{"compound": "F6 Rb1 U1", "space_group": "R-3", "method": "LDA+U", "volume per atom [Å³ per atom]": 15.4}